Ba2ZnGe2 (C2/m) was studied in DFT (r2SCAN), where its imaginary part of the interband dielectric function at 0.5 eV equals 11, its imaginary part of the interband dielectric function at 0.75 eV equals 9.7, its imaginary part of the interband dielectric function at 1 eV equals 11, its imaginary part of the interband dielectric function at 1.25 eV equals 16, its imaginary part of the interband dielectric function at 1.5 eV equals 18 and its imaginary part of the interband dielectric function at 2 eV equals 23.